DFT results

amorphous indium gallium zinc oxide with an atomic ratio of In:Ga:Zn = 1:3:2, In atom (neighbours O at 2.12, 2.13, 2.14, 2.22, 2.26 and 2.27 Å; nearest metal Zn at 2.98 Å; 3.53 Å from the defect) at an O vacancy (charge +2; the missing O was bonded to 2 Ga; nearest metals Ga at 1.6 Å, Ga at 2.7 Å, Zn at 2.8 Å, Ga at 3.1 Å and In at 3.5 Å)
functional: LAK on r²SCAN geometries
remark: such values missed their lab check, which had only other elements; a learned potential made the glass; includes a lasting rearrangement of the glass
¹¹⁵In NQCC (C_Q): 140 MHz
quadrupole asymmetry parameter η: 0.70

O vacancy with added Cl near the amorphous Al2O3/amorphous SiO2 interface, z = 1.2 Å into amorphous Al2O3, with z = 0 at interface 1
functional: r2SCAN meta-GGA
remark: one site in one model; a nearby site is lower; a lower state of another sort isn't counted; includes a wider rearrangement of the stack; a lower structure may be missing; not checked against measurements
E_reaction (passivation, Cl2 reservoir) at EF = E_midgap of amorphous Al2O3, negative for exothermic: -2.12 eV
DFT reaction energy of HCl passivation with 1/2 H2 by-product, EF at mid-gap in amorphous Al2O3 (negative values exothermic): -1.15 eV

MoSi2(110) surface step SiCl2CH3(a) → SiClCH3(a) + Cl(a) (tetragonal phase, Mo/Si-terminated)
functional: rev-vdW-DF2
length of the breaking Si-Cl bond in the transition state: 2.92 angstrom
abs(ν_imag) at the TS, rigid slab: 59 cm^-1
Q_ads^TS (Bader, net): -0.55 e
ZPE difference between transition state and initial state: -0.01 eV

amorphous SiO2 slab bearing 4.1 OH per square nanometer of surface, band of the antisymmetric Si-C stretch of CH3 bonded to Si (mixed with the skeletal bend at Si bonded to two C, Cl and O; one mode per cell) at the reacting site after the step O-H* + SiMe3Cl → O-SiMe2Cl* + CH4, cell covering 1.5 square nanometres
functional: rev-vdW-DF2
remark: not checked against measurements; one small patch, and a learned potential made the glass; the product may have lower forms
IIR per cell (E ⊥ surface): 3.3 km/mol

Hf0.5Zr0.5O2 (polar orthorhombic Pca2₁) doped with Pr on 6.25% of the cation sublattice and charge-balanced by vacancies on 1.56% of O sites, zero external stress, random alloy modelled by one Hf15Zr15Pr2O63 SQS
functional: r²SCAN+rVV10
mass density: 8.122 g/cm3
effective IR-active phonon frequency: 297 cm^-1

TaC in Fm-3m, no. 225, free-standing 0.76 nm diameter [100] nanowire, 18-atom Ta9C9 repeat unit
functional: RPBE on rescaled r²SCAN geometries
N(EF): 0.257 states/(eV atom)

Si diffusion along the coincidence interface of Rh(111) with O-terminated α-quartz SiO2(0001), 13:4 coincidence cell, rotation angle 13.9°, SiO2 strained by -1.5% and -1.5%
functional: r2SCAN meta-GGA
remark: this method missed its lab check; an idealized interface; metastable, as the host can rebuild around the defect
excess energy of interstitial or interstitialcy Si over the most favorable Si state there: 1.45 eV

Ag-decorated Σ5 (210)[001] symmetric tilt grain boundary in bcc W, substitutional (W replaced), solute loading 1.11 atoms per nm²
functional: LAK + Landauer transport
remark: the same calculation in r2SCAN missed its lab check on pure metals' clean boundaries; may not be converged
ΔRA relative to the clean boundary: 0.17 fΩ m²
AR: 1.77 fΩ m²
average reflection probability R: 56.9 %
areal Landauer conductance: 0.3221 ×10¹⁵ S/m²

gaseous SeCl(NEt2), name: chloro(diethylamido)selenium
functional: r²SCAN-D4//ωB97X-D3(BJ)
remark: not checked against measurements; the ion is at best metastable
IP_ad: 7.74 eV

alpha-Al2O3 in R-3c, Zr on Al's site next to Zr on Al's site, charge -2, atom: Zr with 6 O at 2.11 to 2.27 Å and 1 Zr at 2.49 Å, part of the defect
functional: HSE06 ΔSCF on r²SCAN geometries
remark: such values missed their lab check, which had only other elements
Zr 3d core-level binding energy shift relative to substitutional Zr on the Al site in charge state +1: -7.22 eV

non-crystalline Zr2Al2O7, one N2 molecule, most stable site in a single supercell, center 2.51 Å from the nearest unperturbed host atom, shortest guest–host distance d(N–Al) = 2.16 Å, static
functional: r²SCAN+rVV10
remark: a learned potential made the glass; for the intact gas, which may also react with the glass
highest harmonic frequency of the guest (host atoms fixed): 2490 cm^-1
2nd highest harmonic vibrational wavenumber of the guest in the rigid glass: 370 cm^-1
harmonic wavenumber ν̃ of the 3rd highest guest mode in a rigid glass matrix: 320 cm^-1
rigid-host harmonic frequency ω of guest mode 4 (in descending order of frequency): 310 cm^-1
rigid-host harmonic frequency ω of guest mode 5 (in descending order of frequency): 260 cm^-1
rigid-host harmonic frequency ω of guest mode 6 (in descending order of frequency): 240 cm^-1

clean (0001) surface of ruthenium, band of the skeletal bend at CH2 bonded to C and two Ru (mixed with the symmetric Ru-C stretch of CH2 bonded to C and two Ru; one mode per cell) at the reacting site after the step Et* → CH2=CH2* + H* (earlier: Et is adsorbed alone), cell covering 1.0 square nanometres
functional: r²SCAN+rVV10
remark: such values missed their lab check in r2SCAN+rVV10; the product may have lower forms
ω_harm: 465 cm^-1
harmonic frequency with H replaced by D: 430 cm^-1

B1 PbSe, substitutional Ba on the Pb site (BaPb)
functional: DD-RSH-CAM
remark: this method missed its lab check
only stable charge state q: 0.00 e

conversion of surface-bound H2O to surface-bound OH and one H adatom on Ir(111) with acac preadsorbed at an areal density of 3.1 nm⁻², 1.61 nm² cell, acac: acetylacetonate
functional: harmonic transition-state theory on optB88-vdW//rev-vdW-DF2
remark: the same calculation in rev-vdW-DF2 missed its lab check on clean surfaces' barriers; the layer rearranges into a lower form than its reference; the layer has a lower arrangement that the search missed; the barrier may be too high, as the path starts above the reactants' lowest state; counts from the reactant's rearranged layer; the top may be too high, as its layer is in a higher form than the reactant's; the search may have missed a lower arrangement of the layer
log₁₀ of the forward rate constant kf (s⁻¹) at 200 °C: 4.7
log₁₀ of the forward rate constant kf (s⁻¹) at 300 °C: 6.2
log₁₀ of the forward rate constant kf (s⁻¹) at 400 °C: 7.3

Janus monolayer of SnS-type Sn2SeTe with the SnSe half above and the SnTe half below, PE phase, fixed FE cell
functional: DFT-LDA
remark: not checked against measurements
energy relative to the polar phase: 11.55 meV per 4-atom cell

Ta-site P in amorphous TaB2, avg. over sites
functional: r2SCAN meta-GGA
remark: not checked against measurements; a learned potential made the glass; some hops differ from the host atom's; sites were chosen for an easy hop of the host's atom
E_bind to an adjacent Ta vacancy (> 0 for attraction): 0.35 eV